Simulation summary

crystal, space group, method, remark, bulk over shear modulus, longitudinal sound speed [km/s], transverse sound speed [km/s], mean sound speed [km/s], Debye temperature [K], minimum lattice thermal conductivity [W/(m K)]
BiAgCa₂S₄, Fmm2, r2SCAN meta-GGA, -, 1.83, 4.40, 2.47, 2.75, 288, 0.64
Pd₁₂MnZr₃, P4/mmm, r2SCAN meta-GGA, "metallic, and in good metals electrons carry most of the heat", 2.16, 5.20, 2.78, 3.11, 369, 0.95
AmS₂Cl₂, C2/m, r2SCAN+rVV10, -, 2.52, 2.35, 1.20, 1.34, 134, 0.30
C₁₈H₁₄N₄, P1̄, r2SCAN+rVV10, -, 2.32, 4.08, 2.14, 2.39, 336, 1.0
Rh₃VLa₂As₄, P4̄m2, r2SCAN meta-GGA, "metallic, and in good metals electrons carry most of the heat", 2.47, 4.90, 2.52, 2.82, 315, 0.78
Au₂CoZr₆, P6̄2m, r2SCAN meta-GGA, "metallic, and in good metals electrons carry most of the heat", 4.55, 4.17, 1.72, 1.94, 213, 0.57
Cr₈Mn₃ZnS₁₆, R3m, r2SCAN meta-GGA, -, 2.28, 6.14, 3.23, 3.61, 408, 1.0
Mg6Pd5Sn, Immm, r2SCAN meta-GGA, "metallic, and in good metals electrons carry most of the heat", 3.17, 4.46, 2.10, 2.37, 276, 0.74
Mg4ZnTa3N8, R-3m, r2SCAN meta-GGA, "metallic, and in good metals electrons carry most of the heat", 1.51, 7.03, 4.17, 4.62, 630, 1.8
AgCrP2S6, P2/c, r2SCAN+rVV10, -, 1.96, 3.99, 2.20, 2.45, 268, 0.63
C₈H₁₁FeO₅, P2₁/m, r2SCAN+rVV10, -, 2.20, 4.74, 2.52, 2.82, 409, 1.3
C₁₈H₁₂CrF₆, P1̄, r2SCAN+rVV10, -, 2.13, 3.32, 1.79, 1.99, 278, 0.84
InNiSm, P6̄2m, r2SCAN meta-GGA, "metallic, and in good metals electrons carry most of the heat", 2.98, 3.85, 1.85, 2.08, 225, 0.56
MgHfZr2, P4/mmm, r2SCAN meta-GGA, "metallic, and in good metals electrons carry most of the heat", 1.91, 4.29, 2.39, 2.66, 278, 0.62
Ga₂IrGe, Cmcm, r2SCAN meta-GGA, "metallic, and in good metals electrons carry most of the heat", 2.89, 4.30, 2.09, 2.35, 276, 0.73
Hf6Co16Ge7, Fm-3m, r2SCAN meta-GGA, "metallic, and in good metals electrons carry most of the heat", 1.74, 5.48, 3.13, 3.48, 439, 1.2
ZnCa, Pnma, r2SCAN meta-GGA, "metallic, and in good metals electrons carry most of the heat", 2.62, 3.91, 1.97, 2.21, 221, 0.49
AuCoTa, Cmcm, r2SCAN meta-GGA, "metallic, and in good metals electrons carry most of the heat", 2.63, 4.29, 2.16, 2.42, 290, 0.78
InSr₃P, C2/m, r2SCAN+rVV10, "metallic, and in good metals electrons carry most of the heat", 2.11, 3.14, 1.69, 1.89, 169, 0.33
Rh4IrZn, Pmmm, r2SCAN meta-GGA, "metallic, and in good metals electrons carry most of the heat", 2.14, 5.63, 3.02, 3.37, 419, 1.1
CuPrGe₂, Cmcm, r2SCAN meta-GGA, "metallic, and in good metals electrons carry most of the heat", 1.94, 4.58, 2.53, 2.82, 312, 0.74
AgYCaS₃, C2/m, r2SCAN meta-GGA, -, 2.24, 5.02, 2.65, 2.97, 315, 0.73
InAuZr₂, P4/mmm, r2SCAN meta-GGA, "metallic, and in good metals electrons carry most of the heat", 2.57, 4.23, 2.14, 2.40, 260, 0.63
Ho₂CaS₄, Pnma, r2SCAN meta-GGA, -, 1.98, 4.77, 2.62, 2.92, 304, 0.68
Ni₃MoCa₂P₄, P4̄m2, r2SCAN meta-GGA, "metallic, and in good metals electrons carry most of the heat", 1.97, 6.40, 3.52, 3.93, 473, 1.2
Pb₃InZr₅, P6₃/mcm, r2SCAN meta-GGA, "metallic, and in good metals electrons carry most of the heat", 1.70, 4.39, 2.52, 2.80, 293, 0.65
K2CeTeO6, Fm-3m, r2SCAN meta-GGA, -, 1.80, 6.89, 3.89, 4.33, 529, 1.4
Ga₂La₂Te, R3̄m, r2SCAN+rVV10, "metallic, and in good metals electrons carry most of the heat", 1.43, 4.36, 2.63, 2.90, 286, 0.58
Bi₄In₄Ba₃, Immm, r2SCAN+rVV10, "metallic, and in good metals electrons carry most of the heat", 2.99, 2.60, 1.25, 1.41, 128, 0.27
Ni₁₃Er₄C₄, Cmmm, r2SCAN meta-GGA, "metallic, and in good metals electrons carry most of the heat", 2.43, 5.40, 2.78, 3.12, 401, 1.1
IrMoSi, Pnma, r2SCAN meta-GGA, "metallic, and in good metals electrons carry most of the heat", 2.02, 6.07, 3.32, 3.70, 455, 1.2
Al₂Ag₂Ca, I4/mmm, r2SCAN meta-GGA, "metallic, and in good metals electrons carry most of the heat", 3.28, 4.42, 2.06, 2.32, 251, 0.63